1. Ag3AuO6 (P1): TM electron effective mass 0.88 electron masses
2. Ag₂CuF₄ (#64), biaxial ε∥ = +0.5%, (001) plane: GGA-PBEsol (remark: doubtful) electron effective mass 9.23 electron masses